crystal  case  theory  qB(reacting Ru, TS) from Bader charge analysis [e]  qB(reacting C, TS) from Bader charge analysis [e]  qB(reacting S, TS) from Bader charge analysis [e]
bare Ru(0001)  reaction CH3O3S* → CH3* + O3S* at a full inhibitor layer of methanesulfonic acid (bound by MeSO3H → CH3SO3* + ½ H2; 5.7 per nm²), 1.57 nm² cell  r2SCAN+rVV10  0.24  -0.10  2.81